At the PBEsol on HSE06 geometries level, a zirconium–oxygen divacancy (VZr–VO) in monoclinic ZrO2 (P21/c) (charge -3, spin 1/2, on the O site with 3 Zr at a mean 2.09 Å, about C1 symmetry, nucleus: O with 4 Zr at 2.11 to 2.30 Å, 2.11 Å from the atom with the most spin) shows an a_iso(¹⁷O) of -2.69 MHz, a ¹⁷O anisotropic hfi parameter (A∥ − a)/2 of -1.79 MHz, a ¹⁷O quadrupole coupling constant of -0.88 MHz and a ∫(ρ↑ − ρ↓) dV over the atom's Voronoi cell of 0.013 electrons. According to hybrid DFT (HSE06), C on O's site next to Ga on Si's site in alpha-quartz SiO2 (P3221) (charge 0, spin 1/2, about C1 symmetry, nucleus: O with 1 C at 1.38 Å and 1 Si at 1.64 Å, 1.38 Å from the atom with the most spin) has an a_iso(¹⁷O) of -16.7 MHz, a ¹⁷O anisotropic hfi parameter (A∥ − a)/2 of -22.0 MHz, a ¹⁷O quadrupole coupling constant of -9.93 MHz, a nuclear quadrupole coupling asymmetry η of 0.33, a ∫(ρ↑ − ρ↓) dV over the atom's Voronoi cell of 0.121 electrons and a net s-electron spin within the atom's projector augmented-wave sphere of 0.002 electrons. At the PBEsol on HSE06 geometries level, Mn replacing Ga (MnGa) in InGaZnO4 (P2/m) (Ga and Zn ordered in rows, charge +1, spin 3/2, about Cs symmetry, nucleus: O with 1 Mn at 1.78 Å and 2 Zn at 2.04 Å, 1.78 Å from the atom with the most spin) shows an a_iso(¹⁷O) of -2.31 MHz, a ¹⁷O anisotropic hfi parameter (A∥ − a)/2 of 6.43 MHz, a ¹⁷O quadrupole coupling constant of -5.74 MHz and a ∫(ρ↑ − ρ↓) dV over the atom's Voronoi cell of 0.073 electrons. According to PBEsol on HSE06 geometries, an interstitial H atom (H_i) in quartz-type GeO2 (charge 0, spin 1/2, about C1 symmetry, nucleus: O with 2 Ge at 1.74 to 1.82 Å, 1.82 Å from the atom with the most spin) (remark: this charge is never the stable one) has an a_iso(¹⁷O) of -63.6 MHz, a ¹⁷O anisotropic hfi parameter (A∥ − a)/2 of -24.6 MHz and a ∫(ρ↑ − ρ↓) dV over the atom's Voronoi cell of 0.152 electrons. At the PBEsol on HSE06 geometries level, a vacancy on the Ti sublattice (VTi) in rutile (TiO2) (charge -1, spin 1/2, about C1 symmetry, nucleus: O with 1 O at 1.30 Å and 1 Ti at 2.24 Å, part of the defect and with the most spin) (remark: this charge is never the stable one; the state is in doubt) shows an a_iso(¹⁷O) of -22.0 MHz, a ¹⁷O anisotropic hfi parameter (A∥ − a)/2 of -83.5 MHz, a ¹⁷O quadrupole coupling constant of 14.2 MHz and a ∫(ρ↑ − ρ↓) dV over the atom's Voronoi cell of 0.502 electrons. According to hybrid DFT (HSE06), As replacing O (AsO) in monoclinic HfO2 (P21/c) (charge 0, spin 1/2, on the O site with 3 Hf at a mean 2.08 Å, about C1 symmetry, nucleus: O with 3 Hf at 2.06 to 2.14 Å, 3.14 Å from the atom with the most spin) (remark: this charge is never the stable one) has an a_iso(¹⁷O) of -10.2 MHz, a ¹⁷O anisotropic hfi parameter (A∥ − a)/2 of -3.34 MHz, a ¹⁷O quadrupole coupling constant of -0.85 MHz, a nuclear quadrupole coupling asymmetry η of 0.57, a ∫(ρ↑ − ρ↓) dV over the atom's Voronoi cell of 0.032 electrons and a net s-electron spin within the atom's projector augmented-wave sphere of 0.001 electrons. According to r2SCAN on HSE06 geometries, Zn replacing Si (ZnSi) in sinoite (Si2N2O) (charge 0, spin 1, about C1 symmetry, nucleus: O with 2 Si at 1.61 to 1.64 Å, 2.66 Å from the atom with the most spin) (remark: in a test radical the isotropic part was over 25% off the all-electron value) has an a_iso(¹⁷O) of -4.69 MHz and a ¹⁷O anisotropic hfi parameter (A∥ − a)/2 of -1.98 MHz. According to DD-PBE0 on HSE06 geometries, a vacancy of Hf in HfSiO4 (I41/amd) (charge -3, spin 1/2, about Cs symmetry, nucleus: O with 1 Si at 1.63 Å and 2 Hf at 2.11 to 2.31 Å, 2.84 Å from the atom with the most spin, mean of 2 alike) (remark: this charge is never the stable one) has an a_iso(¹⁷O) of -4.11 MHz, a ¹⁷O anisotropic hfi parameter (A∥ − a)/2 of -3.57 MHz, a ¹⁷O quadrupole coupling constant of 3.05 MHz and a ∫(ρ↑ − ρ↓) dV over the atom's Voronoi cell of 0.018 electrons. According to DD-PBE0 on HSE06 geometries, a vacancy on the Al sublattice next to N replacing O (VAl–NO) in corundum (Al2O3) (charge -1, spin 1/2, about C1 symmetry, nucleus: O with 4 Al at 1.84 to 1.94 Å, 2.42 Å from the atom with the most spin) has an a_iso(¹⁷O) of -12.0 MHz, a ¹⁷O anisotropic hfi parameter (A∥ − a)/2 of -4.62 MHz, a ¹⁷O quadrupole coupling constant of 2.03 MHz and a ∫(ρ↑ − ρ↓) dV over the atom's Voronoi cell of 0.025 electrons. According to hybrid DFT (HSE06), a vacancy on the Zn sublattice (VZn) in ZnO (charge 0, spin 1, about Cs symmetry, nucleus: O with 3 Zn at 1.89 to 1.90 Å, 3.52 Å from the atom with the most spin) has an a_iso(¹⁷O) of -2.67 MHz, a ¹⁷O anisotropic hfi parameter (A∥ − a)/2 of -2.56 MHz, a ¹⁷O quadrupole coupling constant of 3.38 MHz, a nuclear quadrupole coupling asymmetry η of 0.07, a ∫(ρ↑ − ρ↓) dV over the atom's Voronoi cell of 0.035 electrons and a net s-electron spin within the atom's projector augmented-wave sphere of 0.001 electrons. At the DD-PBE0 on HSE06 geometries level, C on O's site next to a vacancy of O in HfZrO4 (Pc) (polar orthorhombic phase, Hf and Zr in alternate (001) planes, charge +1, spin 1/2, on the O site with 2 Hf and 2 Zr at a mean 2.19 Å and the O site with 2 Hf and 2 Zr at a mean 2.19 Å, about C1 symmetry, nucleus: O with 2 Hf at 2.04 to 2.13 Å and 1 Zr at 2.14 Å, 2.84 Å from the atom with the most spin) (remark: this charge is never the stable one) shows an a_iso(¹⁷O) of -8.48 MHz, a ¹⁷O anisotropic hfi parameter (A∥ − a)/2 of -5.72 MHz, a ¹⁷O quadrupole coupling constant of 1.47 MHz and a ∫(ρ↑ − ρ↓) dV over the atom's Voronoi cell of 0.038 electrons. According to DD-PBE0 on HSE06 geometries, C replacing O (CO) in rutile SnO2 (charge -1, spin 1/2, about C2v symmetry, nucleus: O with 3 Sn at 2.07 Å, 3.42 Å from the atom with the most spin, mean of 2 alike) has an a_iso(¹⁷O) of -1.91 MHz, a ¹⁷O anisotropic hfi parameter (A∥ − a)/2 of -1.22 MHz, a ¹⁷O quadrupole coupling constant of 6.55 MHz and a ∫(ρ↑ − ρ↓) dV over the atom's Voronoi cell of 0.009 electrons.